When CuNi<sub>6</sub>W (P4/mmm, tetragonal) is calculated with DFT (r2SCAN), the log moment slope with log volume is 2.33 and the hydrostatic bulk modulus is 235 GPa.
We ran DFT (r2SCAN) on AlCo<sub>4</sub>Fe<sub>3</sub> (P4/mmm, tetragonal) and found that its log moment slope with log volume is 0.30 and its hydrostatic bulk modulus is 204 GPa.